formula, symmetry, method, remark, formation energy [eV/atom]
tetragonal ordered Hf₀.₈Zr₀.₂C, "I4/mmm, #139", PET-OMat-S (machine-learned potential), -, -0.99
hexagonal SrLaIn, "P6₃/mmc, #194", PBEsol, -, -0.39
rhombohedral Ti₂Ru₄PtAl₃, "R3m, #160", PET-OMat-S (machine-learned potential), -, -0.85
orthorhombic inverse perovskite Sr₃SiO, -, AM05, doubtful: it includes the strain energy of another functional's geometry, -1.48
trigonal Ba₂IrZn₆, "P3̄m1, #164", LDA+SOC, -, -0.14
AgAu4Sn, C2/m, WC, -, -0.07
hexagonal Ca₂NCl, "P6₃/mmc, #194", HSE06, -, -1.61
orthorhombic In₂AsPS₆, "Imm2, #44", HSE06, -, -0.18
rhombohedral Zr₃TaSe₈, "R3̄m, #166", mBEEF, doubtful: it includes the strain energy of another functional's geometry, -1.22
Rb2LiDyBr6, P4/mmm, r²SCAN, doubtful: it includes the strain energy of another functional's geometry, -2.10
hexagonal YbHg₂, "P6/mmm, #191", PET-OMat-S (machine-learned potential), -, -0.36
monoclinic Au₂HgSiSTe₂Se, "Cm, #8", r²SCAN, -, -0.16
triclinic Co₈Al₃Si₅, "P1, #1", r²SCAN, -, -0.50
Ag2Cu3, P4/mmm, PBEsol, -, 0.06
monoclinic Cd₂Hg₂STe₃, "Cm, #8", optPBE-vdW, -, -0.27
hexagonal La₃MnGaS₇, "P6₃, #173", PBEsol, not the ground state, -1.67